Calculated properties

With PET-OMAD-S+D3(BJ) (machine-learned potential), we obtain for W₄S₃Se₅ [No. 156] (P3m1 atomic arrangement with 25% mixed pairs) a relative energy vs. the P3m1 ordering with 30% heteroatomic pairs of 3.380 meV atom⁻¹.